DFT results

Crystal, Space group, System, Theory, Result
PdF₃, "P321, trigonal", -, PBEsol+DMFT, largest lasting moment of a d shell in the paramagnet 1.092 μB; largest instantaneous moment of a d shell 1.514 μB; mass enhancement of the quasiparticles 3.275
1T-VSe₂, "P-3m1, trigonal", "substitutional Ag impurity at the vanadium site, 1 of 9 replaced", PBEsol+DMFT, largest lasting moment of a d shell in the paramagnet 0.813 μB; largest instantaneous moment of a d shell 2.043 μB
CrPdP, -, "(10-10) slab, thickness ~11 Å, Mo replacing the outermost Cr atoms", PBEsol+DMFT, largest lasting moment of a d shell in the paramagnet 3.350 μB; largest instantaneous moment of a d shell 3.610 μB
Mg₃HfNi₄, "P4/mmm, tetragonal", -, PBEsol+DMFT, largest lasting moment of a d shell in the paramagnet 0.101 μB; largest instantaneous moment of a d shell 0.981 μB; mass enhancement of the quasiparticles 1.242